Computed values

crystal & system & theory & remark & result \\
\hline
the gas-phase reaction Si(OCH3)3(CH2CH2CH3) + cyclo[OSiH2OSiH2] → Si(OCH3)2(CH2CH2CH3)(OSiH2OSiH2OCH3) & second reactant: a molecular model of a siloxane ring of two Si; surface modeled: silica & transition-state theory with Eckart tunneling on ωB97M-V//ωB97X-D3(BJ) & not checked against measurements; overstated, as the saddle lies below the reactants & log10 of the fraction of collisions leading to reaction at 100 °C (high-pressure limit) -6.6; log10 of the fraction of collisions leading to reaction at 200 °C (high-pressure limit) -6.6; log10 of the fraction of collisions leading to reaction at 300 °C (high-pressure limit) -6.7; log10 of the fraction of collisions leading to reaction at 400 °C (high-pressure limit) -6.7 \\
amorphous InGaZnO₄ with a low mass density of 5.53 g cm⁻³ & In atom (bonded to 5 O; 2.78 Å from the defect) at interstitial H (charge -1; as a hydroxyl; nearest metals Ga at 2.4 Å, In at 2.8 Å, In at 2.8 Å, Ga at 2.9 Å and Zn at 2.9 Å) & LAK on r2SCAN geometries & such values missed their lab check, which had only other elements; a learned potential made the glass; it may ionize in a larger cell; metals trap two of the electrons, and in HSE06 such forms are almost never as stable as charge +1; includes a lasting rearrangement of the glass & C_Q (e²qQ/h) of ¹¹⁵In -265 MHz \\
gaseous WF5(NEtMe) & - & PBE0-D3(BJ) & - & closest W-F separation between the central atom and its ligands 1.854 Å; maximum centre–ligand W–F bond distance 1.874 Å; W-N internuclear separation (center-ligand) 1.917 Å; intrinsic atomic orbital charge on the central W 2.31 e; Bader partial charge on the W centre 3.38 e \\
clean Mo(110) vs. amorphous SiO₂ with 4.1 OH/nm² & initial uptake of tricarbonyl(trimethylenemethane)ruthenium after the inhibitor (dimethylamino)trimethylsilane (100 Pa; a layer with a one-molecule gap in each cell wherever it stays), precursor at 10 Pa & transition-state theory on rev-vdW-DF2//r2SCAN+rVV10 (no better than guessing on published processes) & this method missed its lab check on sticking probabilities; first steps on ideal surfaces, not a film's selectivity; one patch of a glass that a learned potential made; the reference surface relaxed to a lower form; the slab has a lower form; this approach missed its lab check on selectivity; uptake on Mo(110) may be too high; uptake on SiO2 is rough & log10[uptake rate on Mo(110) / uptake rate on SiO₂] at 150 °C 20.2 \\